DFT results

Within r2SCAN+rVV10, a surface N atom (bonded to 2 Si, and to In of the adsorbate; 1.4 Å below the adsorbate-free surface's top heavy atom) beside the adsorbed product of the step N-H* + InMe3 → N-InMe2* + CH4 on β-Si3N4(0001) with 6.0 NH2 and 6.0 NH per nm² (coverage 0.67 per nm²) (remark: the product may have lower forms) is found to have a r(N-Si) of 1.69 Å and a N–In bond length to the adsorbate of 2.17 Å.
Within r2SCAN+rVV10, Ge-doped antipolar orthorhombic Pbca ZrO2 with 6.25% of the cation sites occupied by Ge (ε_xx = ε_yy = +3% referred to the polar phase's (001) plane, this phase's own lowest-energy orientation, one SQS realization, Zr30Ge2O64) (remark: not checked against measurements) is found to have a minimum pseudocubic lattice parameter of 4.894 Å, a length of the middle pseudocubic axis of 5.193 Å and a longest pseudocubic lattice constant of 5.455 Å.
A Pt-for-Ga substitution in β-Ga2O3 (C2/m, #12) (6-fold O-coordinated Ga site, mean distance 2.00 Å, total magnetic moment 0 μB for q = +1 and 1 μB for q = 0) was studied in DFT (r2SCAN) (remark: the host also self-traps holes; from an extrapolated curve; such barriers missed their lab check, and real ones can be far lower), where its Marcus hole-capture barrier, q = 0 equals 0.33 eV.
Within RPBE//rev-vdW-DF2, Si2 adsorbed on Rh(211) (remark: the same calculation in rev-vdW-DF2 missed its lab check; an adsorbate's atoms are at most weakly bonded to each other) is found to have an E_form using SiH4 gas and H2 gas as references of -3.88 eV.
Within PBEsol ΔSCF on r2SCAN+rVV10 geometries, a surface O atom (bonded to H and Si, and to Mo of the adsorbate; donating an H bond to O; 0.3 Å below the adsorbate-free surface's top heavy atom) beside the adsorbed product of the step Mo(CO)6 → Mo(CO)5* + CO on hydroxylated α-cristobalite SiO2(101) (single silanols, 4.9 OH/nm²) (surface concentration Γ = 0.61 nm⁻²) (remark: its lab check passed, but had no case like this; the product may have lower forms) is found to have an O 1s BE (vs. E_vac of the adsorbate-free surface, one-point calibration to experiment) of 538.79 eV and an O 1s BE shift from the substrate signal of 0.85 eV.
polar orthorhombic (Pca21) Hf0.5Zr0.5O2 with Si on 6.25% of the cation sites (stress-free, one Hf15Zr15Si2O64 SQS, monodomain, 1 = long axis, 3 = polarization direction with fluorite as the nonpolar reference) was studied in DFT (r2SCAN) (remark: not checked against measurements), where its e33 equals -1.98 C m⁻², its e31 equals -2.67 C m⁻², its e32 equals -1.71 C m⁻², its e15 equals -0.55 C m⁻² and its e24 equals 0.57 C m⁻².
Within DFT (r2SCAN), a hydroxyl's H at an O vacancy holding two H (charge +2) in amorphous In-Ga-Zn oxide (In:Ga:Zn = 2:1:2) (remark: such values missed their lab check, which had only other elements; a learned potential made the glass; some sites aren't minima in HSE06) is found to have an absolute ²H quadrupole coupling constant C_Q, averaged over 4 sites of 0.196 MHz, a ²H nuclear quadrupole coupling constant C_Q (absolute value, minimum over 4 sites) of 0.153 MHz, a max abs(C_Q) for ²H over 4 sites of 0.235 MHz and a standard deviation (1σ) of the magnitude of the ²H quadrupolar coupling constant C_Q over 4 sites of 0.036 MHz.
N migration by the interstitial mechanism in InGaZnO4 (P2/m) (with its cations ordered, path: the lowest for long-range travel along one line, charge -1) was studied in DFT (r2SCAN) (remark: a rival form or path lies close; not checked against measurements), where its migration volume ΔV_m = ∂E_m/∂P equals -0.1 Å³, its slope of migration energy vs. tensile biaxial strain in the (001) plane equals 89 meV/% and its strain derivative of the migration barrier for uniaxial stress along [100] (tensile strain positive) equals 19 meV/%.
Within ωB97M-V with measured sublimation enthalpies, the reaction IrH(CO)4(g) + 2 O2(g) → Ir(s) + 4 CO2(g) + 1/2 H2(g) (remark: this method missed its lab check) is found to have a reaction enthalpy at 298 K of -10.04 eV.
Within r2SCAN molecular dynamics, the recoil ejection of Al from the surface of bare α-Al2O3(1-102) (19.8 eV primary knock-on atom Al, 0.41 Å deeper than the outermost atom, 5 Al–O bonds to the slab, directed along the normal toward vacuum, 1.22 nm² cell, 0 K, one simulation) is found to have a potential energy change at 42.14 fs of 12.79 eV, a potential energy change at 51.17 fs of 13.63 eV, a potential energy change at 61.05 fs of 14.06 eV, a potential energy change at 71.77 fs of 14.19 eV and a potential energy change at 83.26 fs of 14.66 eV.
A Ru interstitial in GaSb (best-case growth conditions for incorporation, μ_Ru = -0.71 eV with the elemental standard state as zero) was studied in r2SCAN+rVV10 with HSE06 band edges (remark: an unsure finite-size correction; a lower state may be missing; the guest may have taken a host atom's site; not checked against measurements), where its defect formation energy ΔH_D,q (q = +1, E_F = E_V) equals 2.94 eV.
Within ωB97M-V//r2SCAN+rVV10, gaseous GaBr3 (remark: only r2SCAN+rVV10 has a lab check's verdict) is found to have a ΔE for 2 monomers → dimer, per dimer of -0.89 eV.
A Cl interstitial in AlNi (Pm-3m, #221) was studied in RPBE (remark: not checked against measurements; may not be converged with the cell's size), where its formation energy above that of the most favorable Cl site, at the Ni-rich extreme where the formation energy of a native defect falls to zero equals 2.55 eV, its formation energy above that of the most favorable Cl site, at the Al-rich extreme where the formation energy of a native defect falls to zero equals 2.80 eV and its formation energy relative to the most stable Cl site, at the midpoint of the chemical potential range equals 2.34 eV.
the gas-phase dissociation GaCl(NMe2)⁻ → GaCl + NMe2⁻ was studied in ωB97M-V//ωB97X-D3(BJ) (remark: not checked against measurements), where its energy change on dissociation at 0 K equals 2.68 eV.
One Xe atom in amorphous porous organosilicate (SiCOH) with a 2:3 molar ratio of methyl groups to silicon (Si27C18O45H54 structural model) (transition state with closest guest–host pair Xe···H at 3.04 Å, in one cell's bottleneck centred 2.52 Å from the nearest atom of the glass without the guest) was studied in r2SCAN+rVV10 (remark: the glass is a bond-switching model; the top is approximate, as no saddle converged), where its Bader topological charge of Xe equals 0.02 e, its maximum atomic displacement of the glass equals 0.76 Å and its distortion energy of the glass matrix equals 0.06 eV.
Within B2GP-PLYP-D3(BJ)//ωB97X-D3(BJ), the gas-phase reaction e + CHClI2 → CHI2 + Cl⁺ + 2e (remark: this method's mean absolute error is over its lab check's limit) is found to have a thermodynamic threshold (T = 0 K) of 15.95 eV.
Within rev-vdW-DF2, detachment of CH3C(CH)CHC(CH2)CH3 from the Ru adatom of Ru(CH3C(CH)CHC(CH2)CH3)* on Ru(10-15), with CH3C(CH)CHC(CH2)CH3 remaining on the surface (remark: this method puts whole depositions too far uphill) is found to have a reaction energy E_rxn, non-interacting separate adsorbates of 0.56 eV.
Within r2SCAN+rVV10, TiCl4 adsorbed on freestanding graphene (molecularly adsorbed at 0.77 per nm²) is found to have an E_def(surface) of 0.00 eV, a deformation energy of the adsorbate of 0.00 eV, an adsorbate-surface interaction energy E_int at the adsorbed geometry of -0.40 eV, a nonlocal dispersion component of E_ads of -0.28 eV, a ΔZPE_ads of 0.01 eV and a maximum harmonic frequency of the adsorbate of 499 cm^-1.
H2O(a) + Cl(a) → HCl(a) + OH(a) on NiSi2(111) (Si-terminated) was studied in RPBE//rev-vdW-DF2 (remark: a lower minimum lies just before the saddle), where its reaction barrier referenced to the separately adsorbed reactants equals 0.22 eV.
the CNH2* → NH2* + C* reaction on aluminum-terminated θ-CuAl2(001) was studied in harmonic transition-state theory on RPBE//rev-vdW-DF2, where its log10 of the rate constant of the forward reaction in s⁻¹ at 200 °C equals 5.4, its log10 of the rate constant of the forward reaction in s⁻¹ at 300 °C equals 6.9, its log10 of the rate constant of the forward reaction in s⁻¹ at 400 °C equals 7.9 and its 300 °C reverse rate constant per site at unit coverages, log10(k/s⁻¹) equals -2.8.
A B-for-O substitution in m-HfO2 (at the 4e position, surrounded by 3 hafnium and 1 oxygen atoms averaging 2.19 Å away) was studied in DFT (r2SCAN), where its unpaired-electron count n_unp at a net charge of -3 equals 0.0, its B local moment for q = 0 (PAW sphere) equals 0.26 μB and its B local moment for q = -2 (PAW sphere) equals 0.29 μB.
Within r2SCAN+rVV10, the etch step *MoO + *O → MoO2(g) (the Mo is an adatom, and takes O from the terrace) on (110) surface of molybdenum carrying 3.6 O per nm² on the terrace (surface unit cell of 1.12 nm²) (remark: not checked against measurements) is found to have a reaction energy with the adsorbed products as the final state of -0.16 eV.
Pd2CaSi2 (I4/mmm, #139) (after r2SCAN structural relaxation) was studied in LAK, where its specific Sharvin conductance, (001) plane equals 0.627 ×10¹⁵ S/m², its specific Sharvin conductance, (100) plane equals 0.675 ×10¹⁵ S/m², its specific Sharvin conductance, (110) plane equals 0.659 ×10¹⁵ S/m², its specific Sharvin conductance, (101) plane equals 0.679 ×10¹⁵ S/m² and its specific Sharvin conductance, (111) plane equals 0.672 ×10¹⁵ S/m².
An H atom (neighbours Ga at 1.64 Å (which has 4 O), In at 2.14 Å (5 O); nearest O at 2.49 and 2.56 Å) at an O vacancy holding one H (charge 0; as H on metal; the missing O was bonded to 1 In and 2 Ga; nearest metals In at 1.6 Å, Ga at 2.0 Å, Ga at 2.7 Å, Ga at 3.5 Å and In at 3.7 Å) in amorphous In-Ga oxide (In:Ga = 1:1) was studied in DFT (r2SCAN) (remark: not checked against measurements; a learned potential made the glass; this form is never the stable one in HSE06), where its isotropic hyperfine coupling a_iso(¹H) equals 15.2 MHz, its ¹H HFCC (smallest-magnitude principal component) equals 13.2 MHz, its second-strongest principal hyperfine coupling to the hydrogen-1 nucleus equals 14.0 MHz and its principal value of A(¹H) with the largest magnitude equals 18.4 MHz.